Calculated properties

According to LAK on r2SCAN geometries, an O atom (bonded to 3 In and 2 Zn; 2.32 Å from the defect) at an O vacancy (charge 0; the missing O was bonded to 2 In, 1 Ga and 1 Zn; nearest metals In at 1.7 Å, Ga at 1.8 Å, Zn at 2.2 Å, In at 2.4 Å and In at 3.4 Å) in amorphous mixed oxide of indium, gallium and zinc in the atomic proportions 3:2:1 (remark: such values missed their lab check; a learned potential made the glass; the sign means little, as η is near 1) has a NQCC C_Q for ¹⁷O of -1.56 MHz.
At the rev-vdW-DF2 level, the reaction AlH2(Me-amd)* → AlH(Me-amd)* + H* on Al/Cu-terminated η2-CuAl(001) (axes b < c < a) (Me-amd: N,N'-dimethylacetamidinate) (remark: the barrier may be too low, as DFT didn't follow the whole path) shows a TS Al···H distance (bond cleavage) of 2.84 angstrom, a modulus of the imaginary harmonic frequency of the transition structure on a rigid slab of 298 cm^-1, a net adsorbate charge at the transition state from Bader analysis of -1.44 e and a zero-point energy contribution to the forward activation barrier of -0.07 eV.
According to HSE, the Ge–Ga complex (Ge(Si)–Ga(Si)) in alpha-quartz SiO₂ (No. 154) (charge 0, spin 1/2, about C1 symmetry, nucleus: Si with 4 O at 1.60 to 1.62 Å, 3.97 Å from the atom with the most spin) (remark: HSE06, which gave the structure, may spread the hole too far) has a net spin within the atom's Voronoi cell of 0.000 electrons and a d contribution to the site's PAW-sphere spin magnetisation of 0.001 electrons.
At the rev-vdW-DF2//r2SCAN+rVV10 level, SiMe3(NHSiMe3) adsorbed on bare β-Si3N4(0001) (coverage 0.67 per nm², reacted: split into Si2C5H16N (on N and Si) and CH3 (on Si), 1 Si-C bond opened) (remark: not checked against measurements; the surface is metastable, as it has a lower form; other products may be lower) shows a reactive adsorption energy from the gas (negative if exothermic) of -5.04 eV.
At the HSE level, Ca on Ga's site in wurtzite GaN (P63mc) (charge +1, spin 1, about Cs symmetry, nucleus: Ga with 4 N at 1.91 to 1.98 Å, 1.98 Å from the atom with the most spin, mean of 2 alike) (remark: the isotropic part lacks core polarization) shows a gallium-69 hyperfine parameter along the principal axis of weakest coupling of -41.1 MHz, a gallium-69 hyperfine parameter along the principal axis of second-strongest coupling of -43.0 MHz and a gallium-69 hyperfine parameter along the principal axis of strongest coupling of -44.7 MHz.
According to RPBE//r2SCAN+rVV10, the reaction O-Ta(NtBu)(NEt2)2* + H2O → O-Ta(NtBu)(NEt2)(OH)* + HNEt2 (co-reactant's ligand exchange; following O-H* + Ta(NtBu)(NEt2)3 → O-Ta(NtBu)(NEt2)2* + HNEt2; the grafted Ta is bonded to one O of the surface) on amorphous Ta₂O₅ surface with an OH density of 4.7 nm⁻² (cell cross-section 1.27 nm² parallel to the surface) (remark: r2SCAN+rVV10 missed its lab check on barriers; one patch of a glass that a learned potential made; the starting surface has a lower form) has an activation energy from the adsorbed state of 0.28 eV, a ΔE‡ measured from the infinitely separated reactants of -0.11 eV, an activation energy of the reverse reaction starting from the adsorbed products of 0.65 eV and a ΔE‡_overall, largest rise from any state to a subsequent one, desorption step included of 0.28 eV.
According to PBEsol ΔSCF on r2SCAN geometries, an O atom (bonded to 3 Hf at 2.01 to 2.20 Å; 3.1 Å from the defect's centre; 4.3 Å into the amorphous HfO2 from the electrode's outer plane) at interstitial N (2.2 Å into the amorphous HfO2 from the electrode's outer plane) in a stack of non-crystalline HfO₂ confined between the (001) faces of two TiN electrodes (remark: atoms' shifts narrowly missed their lab check; one small model of the interface; the stack has a lower, rebuilt form; includes a wider rearrangement of the stack; the shift's zero is unsure by a few tenths of an eV) has an O 1s binding energy shift with respect to the average in defect-free amorphous HfO₂ at 3–5.5 Å from the metal of -0.86 eV, an initial-state contribution to the O 1s core-level shift relative to the average line 3 to 5.5 Å from the metal in defect-free amorphous HfO₂ of -0.92 eV and an O 1s final-state shift relative to the mean line of defect-free amorphous HfO₂ between 3 and 5.5 Å from the metal of 0.06 eV.
At the r²SCAN level, an O atom (bonded to 3 In and 1 Ga; 2.70 Å from the defect) at an O vacancy (charge +2; the missing O was bonded to 1 In and 2 Ga; nearest metals Ga at 1.7 Å, Ga at 2.2 Å, In at 2.3 Å, Zn at 3.1 Å and In at 3.3 Å) in amorphous In-Ga-Zn oxide (In:Ga:Zn = 2:1:1) (remark: such values missed their lab check; a learned potential made the glass; includes a lasting rearrangement of the glass) shows a NQCC C_Q for ¹⁷O of 4.09 MHz and a ηQ of 0.38.
According to binary-encounter-Bethe (BEB) theory on Hartree-Fock orbitals with an ωB97M-V threshold, gaseous TeCl(NCO) (name: chloro(isocyanato)tellurium) (remark: this method missed its lab check) has a σ_max (total electron-impact ionization) of 11.3 Å².
At the PBEsol on HSE06 geometries level, the Zn–Zn complex (Zn(Al)–Zn(Al)) in wurtzite AlN (charge +1, spin 3/2, about Cs symmetry, nucleus: Al with 4 N at 1.88 to 1.89 Å, 3.73 Å from the atom with the most spin, mean of 2 alike) (remark: rough, as it's sensitive to the k-mesh; the isotropic part lacks core polarization) shows an isotropic hyperfine parameter a for ²⁷Al of -4.51 MHz and a b(²⁷Al) = (A∥ − A_iso)/2 of 0.59 MHz.
According to PW6B95-D3(BJ)//ωB97X-D3(BJ), the gas-phase ligand exchange Ni(CH2CHCH2)Cp + SiF4 → NiCpF + SiF3CH2CHCH2 (remark: not checked against measurements) has a ΔrH(298 K) of 113.8 kJ/mol.
According to r²SCAN, Sn interstitial in a-SiOCN with 11% H (charge state q = 0, lowest-energy site per supercell, averaged over supercells) (remark: the glass is a bond-switching model) has an electrons lost by Sn according to Bader charge analysis of 0.99 e and a total magnetization of 0.0 Bohr magnetons.